tin(II) hydroxide chloride in No. 12 was studied in r²SCAN+rVV10, where its V$_{zz}$(Sn) equals -17.2 ×10²¹ V/m², its Sn-site field-gradient asymmetry parameter equals 0.28, its V$_{zz}$(O) equals 9.86 ×10²¹ V/m², its O-site field-gradient asymmetry parameter equals 0.34, its O quadrupolar coupling magnitude equals 6.10 MHz and its position of the highest-frequency peak in the oxygen NQR spectrum equals 1.79 MHz.

Within r²SCAN, AlTi$_{3}$B$_{4}$ in No. 47 is found to have a V$_{zz}$(Al) of -0.48 ×10²¹ V/m², an Al-site field-gradient asymmetry parameter of 0.10, an Al quadrupolar coupling magnitude of 1.69 MHz and a position of the highest-frequency peak in the aluminum NQR spectrum of 0.506 MHz.

Within r²SCAN+U+rVV10, Fe$_{2}$CdRbCl$_{8}$ in No. 12 is found to have a V$_{zz}$(Rb) of -4.18 ×10²¹ V/m², a Rb-site field-gradient asymmetry parameter of 0.46, a Rb quadrupolar coupling magnitude of 13.5 MHz, a position of the highest-frequency peak in the rubidium NQR spectrum of 6.98 MHz, a V$_{zz}$(Cd) of -2.73 ×10²¹ V/m² and a Cd-site field-gradient asymmetry parameter of 0.26.

Within r²SCAN, GaAu$_{6}$Sr in No. 166 is found to have a V$_{zz}$(Sr) of -6.03 ×10²¹ V/m², a Sr-site field-gradient asymmetry parameter of 0.00, a Sr quadrupolar coupling magnitude of 44.5 MHz, a position of the highest-frequency peak in the strontium NQR spectrum of 7.41 MHz, a V$_{zz}$(Ga) of 15.8 ×10²¹ V/m² and a Ga-site field-gradient asymmetry parameter of 0.00.

Within r²SCAN, chalcopyrite silver aluminum disulfide in No. 122 is found to have a V$_{zz}$(Ag) of 5.22 ×10²¹ V/m², an Ag-site field-gradient asymmetry parameter of 0.00, a V$_{zz}$(Al) of -0.115 ×10²¹ V/m², an Al-site field-gradient asymmetry parameter of 0.00, an Al quadrupolar coupling magnitude of 0.406 MHz and a position of the highest-frequency peak in the aluminum NQR spectrum of 0.122 MHz.

Rb$_{2}$Se$_{2}$O$_{7}$ in No. 15 was studied in r²SCAN, where its V$_{zz}$(Rb) equals 2.75 ×10²¹ V/m², its Rb-site field-gradient asymmetry parameter equals 0.79, its Rb quadrupolar coupling magnitude equals 8.86 MHz, its position of the highest-frequency peak in the rubidium NQR spectrum equals 4.87 MHz, its V$_{zz}$(Se) equals 15.2 ×10²¹ V/m² and its Se-site field-gradient asymmetry parameter equals 0.10.

Al$_{2}$Rh$_{2}$Mg in No. 127 was studied in r²SCAN, where its V$_{zz}$(Mg) equals 3.00 ×10²¹ V/m², its Mg-site field-gradient asymmetry parameter equals 0.00, its Mg quadrupolar coupling magnitude equals 14.5 MHz, its position of the highest-frequency peak in the magnesium NQR spectrum equals 4.34 MHz, its V$_{zz}$(Rh) equals -8.05 ×10²¹ V/m² and its Rh-site field-gradient asymmetry parameter equals 0.41.

MoWV in No. 12 was studied in r²SCAN, where its V$_{zz}$(Mo) equals 1.00 ×10²¹ V/m², its Mo-site field-gradient asymmetry parameter equals 0.72, its Mo quadrupolar coupling magnitude equals 0.532 MHz and its position of the highest-frequency peak in the molybdenum NQR spectrum equals 0.147 MHz.